amorphous HfO₂ surface with OH at an areal density of 6.7 nm⁻², Si atom (bonded to 2 F, and to O of the surface) of intact adsorbed SiF2, surface coverage 0.84 nm⁻² by r2SCAN+rVV10 (remark: one small patch, and a learned potential made the glass) -> d_min(Si–F) 1.66 Å, longest Si-F bond distance 1.72 Å, adsorbate–substrate bond distance d(Si–O) 1.79 Å, height above the topmost non-hydrogen atom of the adsorbate-free surface 1.6 Å